Calculated properties

4H-SiC in P63mc, Cu on Si's site, 4H polytype, charge 0, spin 3/2, on the hexagonal site of Si, about C3v symmetry; HSE; net spin magnetization summed over all C sites 2.15 electrons; net spin magnetization summed over all Cu sites 0.68 electrons; net spin magnetization summed over all Si sites 0.17 electrons
beta-Si3N4 in P63/m, no. 176, carbon substitutional on nitrogen adjacent to a carbon substitutional on silicon, defect charge +2, S = 1/2, N position (3 × Si, d_avg = 1.73 Å), ~Cs point symmetry; r²SCAN on HSE06 geometries; net spin magnetization summed over all C sites 0.76 electrons; net spin magnetization summed over all N sites 0.19 electrons; net spin magnetization summed over all Si sites 0.05 electrons
alpha-quartz SiO2, carbon substitutional on oxygen adjacent to a carbon substitutional on silicon, charge state -1, total spin 1/2, approximate point group C1; HSE (remark: this charge is never the stable one); net spin magnetization summed over all C sites 0.83 electrons; net spin magnetization summed over all O sites 0.14 electrons; net spin magnetization summed over all Si sites 0.03 electrons
diamond cubic Si in Fd-3m, Sb on Si's site next to interstitial C, charge 0, spin 1/2, about Cs symmetry; r²SCAN on HSE06 geometries; net spin magnetization summed over all C sites 0.01 electrons; net spin magnetization summed over all Sb sites 0.03 electrons; net spin magnetization summed over all Si sites 0.96 electrons